SrHfO3 (space group I4/mcm), on the lattice of SrTiO3 | DFT-PBEsol | average nearest-neighbor distance ⟨dNN⟩: 2.070 angstrom | mean distance between the hafnium site and the 6 closest atoms: 1.988 angstrom
Mg3B5C (space group Amm2, #38), +2.4% biaxial strain in the (010) plane, other dimensions held | DFT-PBE | average nearest-neighbor distance ⟨dNN⟩: 1.986 angstrom | distance from boron to the closest atom in its first coordination shell: 1.687 angstrom | largest B–ligand distance in the first coordination shell: 1.822 angstrom
InAg7O4 (space group C2/m, #12), +2.25% biaxial strain in the (001) plane, other dimensions held | DFT-PBEsol | average nearest-neighbor distance ⟨dNN⟩: 2.103 angstrom | distance from oxygen to the closest atom in its first coordination shell: 2.066 angstrom | largest O–ligand distance in the first coordination shell: 2.374 angstrom
GeBiSbSe4, sheet | DFT-PBE | average nearest-neighbor distance ⟨dNN⟩: 2.812 angstrom | thickness between the outermost atoms: 10.64 angstrom | unit-cell parameter a: 4.062 angstrom | average Se-site bond length (first coordination sphere): 2.953 angstrom
ScAu2 (space group I4/mmm, #139), on the lattice of ScCu2 | DFT-PBEsol | average nearest-neighbor distance ⟨dNN⟩: 2.669 angstrom | mean distance between the gold site and the 14 closest atoms: 2.857 angstrom
CuCo2MnGe2 (space group P-3m1), +6.75% shear strain between [1-100] and [0001] | DFT-PBEsol | average nearest-neighbor distance ⟨dNN⟩: 2.394 angstrom | distance from cobalt to the closest atom in its first coordination shell: 2.319 angstrom | largest Co–ligand distance in the first coordination shell: 2.730 angstrom
ordered WGe0.6Si1.4 (space group Fmm2, #42), +2% uniaxial strain along [100], other dimensions held | DFT-PBE | average nearest-neighbor distance ⟨dNN⟩: 2.618 angstrom | distance from germanium to the closest atom in its first coordination shell: 2.611 angstrom | largest Ge–ligand distance in the first coordination shell: 2.732 angstrom
MnFePd6 (space group P4/mmm, #123), on the lattice of MnFeNi6 | DFT-PBE | average nearest-neighbor distance ⟨dNN⟩: 2.509 angstrom | mean distance between the palladium site and the 12 closest atoms: 2.515 angstrom
Co3NiSi8 (space group C2/m), +1% biaxial strain in the (001) plane, other dimensions held | DFT-PBEsol | average nearest-neighbor distance ⟨dNN⟩: 2.308 angstrom | distance from nickel to the closest atom in its first coordination shell: 2.337 angstrom | largest Ni–ligand distance in the first coordination shell: 2.347 angstrom
Ag2CuSn (space group P21/m, #11), +4.5% biaxial strain in the (100) plane, other dimensions held | DFT (LDA) | average nearest-neighbor distance ⟨dNN⟩: 2.755 angstrom | distance from silver to the closest atom in its first coordination shell: 2.708 angstrom | largest Ag–ligand distance in the first coordination shell: 3.350 angstrom
ordered In0.625Ga0.375Se (space group C2, #5), on the lattice of In5Ga3Te8 | DFT-PBEsol | average nearest-neighbor distance ⟨dNN⟩: 2.656 angstrom | average Se-site bond length (first coordination sphere): 2.763 angstrom
Li2IrCd (space group F-43m, #216), on the lattice of Li2IrGa | DFT-PBEsol | average nearest-neighbor distance ⟨dNN⟩: 2.576 angstrom | mean distance between the cadmium site and the 8 closest atoms: 2.576 angstrom
Nb5C6 (space group P63/mcm, #193), on the lattice of Nb5N6 | DFT-r2SCAN | average nearest-neighbor distance ⟨dNN⟩: 2.159 angstrom | mean distance between the carbon site and the 5 closest atoms: 2.165 angstrom
Li2TiO3 (space group Immm, #71), +2.25% shear strain between [001] and [100] | DFT-PBEsol | average nearest-neighbor distance ⟨dNN⟩: 1.969 angstrom | distance from oxygen to the closest atom in its first coordination shell: 1.959 angstrom | largest O–ligand distance in the first coordination shell: 2.221 angstrom
ordered CoGe0.25Si0.75 (space group P21, #4), on the lattice of Pt4GeSi3 | DFT-r2SCAN | average nearest-neighbor distance ⟨dNN⟩: 2.370 angstrom | mean distance between the cobalt site and the 10 closest atoms: 2.722 angstrom
Li2TaVO6 (space group R3), on the lattice of Li2TaNbO6 | DFT (LDA) | average nearest-neighbor distance ⟨dNN⟩: 1.859 angstrom | mean distance between the vanadium site and the 6 closest atoms: 1.908 angstrom
NaSb (space group P4/mmm), on the lattice of NaBi | DFT-PBEsol | average nearest-neighbor distance ⟨dNN⟩: 3.399 angstrom | mean distance between the antimony site and the 12 closest atoms: 3.400 angstrom
Cd2Zn6SeS5Te2 (space group Cmm2, #35), +2% biaxial strain in the (001) plane, other dimensions held | DFT-PBE | average nearest-neighbor distance ⟨dNN⟩: 2.489 angstrom | distance from cadmium to the closest atom in its first coordination shell: 2.597 angstrom | largest Cd–ligand distance in the first coordination shell: 2.672 angstrom
GaP, sheet, on the lattice of GaAs | DFT-PBE | average nearest-neighbor distance ⟨dNN⟩: 2.368 angstrom | thickness between the outermost atoms: 0.000 angstrom | mean distance between the phosphorus site and the 3 closest atoms: 2.368 angstrom
IrPtSi2 (space group Pmn21, #31), +1.5% shear strain between [010] and [100] | DFT-PBEsol | average nearest-neighbor distance ⟨dNN⟩: 2.401 angstrom | distance from platinum to the closest atom in its first coordination shell: 2.402 angstrom | largest Pt–ligand distance in the first coordination shell: 2.982 angstrom
Ga2NbSbO8 (space group Cm), on the lattice of Al2NbSbO8 | DFT-r2SCAN | average nearest-neighbor distance ⟨dNN⟩: 1.864 angstrom | mean distance between the gallium site and the 6 closest atoms: 1.956 angstrom
NbSe2, sheet, +1.2% biaxial strain in its plane | DFT-PBE | average nearest-neighbor distance ⟨dNN⟩: 2.625 angstrom | thickness between the outermost atoms: 3.330 angstrom | distance from niobium to the closest atom in its first coordination shell: 2.625 angstrom | largest Nb–ligand distance in the first coordination shell: 2.625 angstrom
HfTi2TaN4 (space group P3m1, #156), +3.6% shear strain between [0001] and [1-100] | DFT-PBE | average nearest-neighbor distance ⟨dNN⟩: 2.144 angstrom | distance from hafnium to the closest atom in its first coordination shell: 2.190 angstrom | largest Hf–ligand distance in the first coordination shell: 2.280 angstrom
InGaPAs (space group Pm, #6), +3% biaxial strain in the (100) plane, other dimensions held | DFT-PBEsol | average nearest-neighbor distance ⟨dNN⟩: 2.490 angstrom | distance from indium to the closest atom in its first coordination shell: 2.578 angstrom | largest In–ligand distance in the first coordination shell: 2.669 angstrom
InAl5As6 (space group P3m1, #156), +3.6% shear strain between [1-100] and [11-20] | DFT-PBEsol | average nearest-neighbor distance ⟨dNN⟩: 2.466 angstrom | distance from indium to the closest atom in its first coordination shell: 2.558 angstrom | largest In–ligand distance in the first coordination shell: 2.626 angstrom
Pr3Tl (space group Pm-3m, #221), on the lattice of La3Tl | DFT-PBE | average nearest-neighbor distance ⟨dNN⟩: 3.594 angstrom | mean distance between the praseodymium site and the 12 closest atoms: 3.594 angstrom
SrFCl (space group P63/mmc), on the lattice of SrFBr | DFT-PBEsol | average nearest-neighbor distance ⟨dNN⟩: 2.688 angstrom | mean distance between the chlorine site and the 12 closest atoms: 3.277 angstrom
HfZrSnSe6 (space group P3m1, #156), on the lattice of HfZrTiSe6 | rev-vdW-DF2 | average nearest-neighbor distance ⟨dNN⟩: 2.676 angstrom | mean distance between the tin site and the 6 closest atoms: 2.691 angstrom
TiVMn (space group Imma, #74), on the lattice of ZrVMn | DFT-PBE | average nearest-neighbor distance ⟨dNN⟩: 2.658 angstrom | mean distance between the titanium site and the 16 closest atoms: 3.011 angstrom
CdSnS3, sheet, +1.5% biaxial strain in its plane | DFT-PBEsol | average nearest-neighbor distance ⟨dNN⟩: 2.548 angstrom | thickness between the outermost atoms: 6.091 angstrom | distance from tin to the closest atom in its first coordination shell: 2.616 angstrom | largest Sn–ligand distance in the first coordination shell: 2.670 angstrom
AlIn4GaTe3Se3, sheet, +1.5% biaxial strain in its plane | DFT-r2SCAN | average nearest-neighbor distance ⟨dNN⟩: 2.606 angstrom | thickness between the outermost atoms: 5.421 angstrom | distance from gallium to the closest atom in its first coordination shell: 2.533 angstrom | largest Ga–ligand distance in the first coordination shell: 2.736 angstrom
SbB5N6 (space group R32, #155), on the lattice of AlB5N6 | PBE+D3(BJ) | average nearest-neighbor distance ⟨dNN⟩: 1.476 angstrom | mean distance between the antimony site and the 3 closest atoms: 1.988 angstrom